Formula	Symmetry	Theory	Minimum optical phonon frequency ω_min at the Γ point (imaginary modes negative) [1/cm]
InAuAgSn	P3m1	PET-MAD-S 1.6 (machine-learned potential)	66.65